[optB86b-vdW] IrRu in C2/m: calculated energy band gap = 0.0 eV
[DFT (r2SCAN)] CsYSnCl6 in P312, -0.75% biaxial strain parallel to (0001): calculated smallest direct gap = 4.351 eV